First-principles data

| Formula | System | Method | Remark | In 1s XPS binding energy shift (initial-state approximation) referenced to the mean of all In sites in the defect-free film [eV] |
|---|---|---|---|---|
| amorphous InGaZnO4 of low density (4.75 g/cm³) | In atom (neighbours O at 2.03, 2.07, 2.11, 2.23 and 2.40 Å; nearest metal Ga at 3.02 Å), defect-free, quenched sample 1 | r²SCAN | not checked against measurements; a learned potential made the glass | 0.02 |